Calculated properties

We ran r2SCAN meta-GGA on the (100) VTiO4 surface (space group P-42_1m) (9.1 Å film) and found that its electron affinity χ is 5.53 eV.